Task: estimate the TM result for C2H12Ga2N2 (P21/c) (at 8 GPa).
Answer: conduction-band effective mass 1.19 m₀

Q: What does hybrid DFT (HSE06) give for LuGaB2O6 (R-3)?
A: The conduction-band effective mass is 0.57 m₀.

Task: estimate the DFT-PBEsol result for NaLiLuSbS4 (P2/m).
Answer: conduction-band effective mass 0.39 m₀

Task: estimate the hybrid DFT (HSE06) result for strontium tin zirconium oxide (SrSnZr2O6) (R3).
Answer: conduction-band effective mass 2.04 m₀

Task: estimate the HLE16 result for C6H14Se5 (C2) (at 3 GPa).
Answer: conduction-band effective mass 1.27 m₀

Task: estimate the vdW-DF-C09 result for murdochite-type Mg6MnO8 (remark: doubtful).
Answer: conduction-band effective mass 2.98 m₀

Q: What does DFT-PBEsol give for Rb3KIn4P4H4 (R3m)?
A: The conduction-band effective mass is 0.13 m₀.

Q: What does vdW-DF give for C12H8AgN5O3 (C2) (remark: doubtful)?
A: The conduction-band effective mass is 2.96 m₀.

Q: What does DFT (r2SCAN) give for Si2C3 (C2/m) (uniaxially strained by -1% along [100])?
A: The conduction-band effective mass is 0.57 m₀.

Q: What does DFT-PBEsol give for magnesium zinc bismuth selenide (MgZnBi4Se8) (R3m) (remark: doubtful: the gap is so narrow that the bands may be inverted)?
A: The conduction-band effective mass is 0.25 m₀.

Q: What does rev-vdW-DF2 give for PbZnSSe (R3m) (under an applied pressure of 2 GPa) (remark: doubtful: the gap is so narrow that the bands may be inverted)?
A: The conduction-band effective mass is 0.54 m₀.

Q: What does hybrid DFT (HSE06) give for cubic ScPb2TaO6 (Fm-3m) (under an applied pressure of 12 GPa)?
A: The conduction-band effective mass is 0.27 m₀.

Q: What does DFT (r2SCAN) give for Al4Se4TeS (Pmm2) (+3% biaxial strain in the (100) plane)?
A: The conduction-band effective mass is 0.28 m₀.

Q: What does DFT-PBEsol give for lead mercury zinc selenide (PbHgZnSe3) (P3m1)?
A: The conduction-band effective mass is 0.12 m₀.

Task: estimate the r2SCAN+D3(BJ) result for Mo2VReS8 (Imm2) (+2.4% biaxial strain in the (010) plane, other dimensions held) (remark: doubtful: the gap is so narrow that the bands may be inverted).
Answer: conduction-band effective mass 0.77 m₀

Q: What does DFT (r2SCAN) give for Ge5Si2 (R3m) (under an applied pressure of 6 GPa)?
A: The conduction-band effective mass is 0.26 m₀.